Simulation summary

- Pd3Cu3In2 (Pmmm): r2SCAN states at the Fermi level 0.27 per eV per atom